With rSCAN, we obtain for ε-TiO an electronic density of states near the Fermi level (within about 0.4 eV) of 0.199 states/eV per atom. With PBEsol, we obtain for Cs2CaTeS [Ima2] a ΔE_f of -1.4 eV atom⁻¹. With PBEsol, we obtain for ScZrIn [P63/mmc] an electronic density of states near the Fermi level (within about 0.2 eV) of 1.391 states/eV per atom, a Hill-averaged shear modulus G_H of 45.32 GPa, a Hill Young's modulus E_H of 116.3 GPa, a C11 of 149.8 GPa, a C12 of 78.28 GPa and a C13 of 47.57 GPa. Calculations on BaRuTe [P-6m2] with PBEsol (remark: without LO-TO splitting) yield a highest phonon wavenumber at q = 0 (without LO–TO splitting) of 221 cm-1.